{"formula": "bare (-111)-oriented monoclinic HfO2 surface", "case": "one impact of a neutral 25 eV Ar atom, incident along the normal, aimed at a point 0.1 Å from the highest atom, which is O, on a line that passes 0.10 Å from O at the top and 1.82 Å from Hf 0.9 Å below the top, slab at 0 K", "xc": "DFT (r2SCAN)", "remark": "not checked against measurements; one trajectory, not a mean", "E(relaxed slab) + E(departed species at rest) − E(initial slab) − E(free projectile) [eV]": 1.97}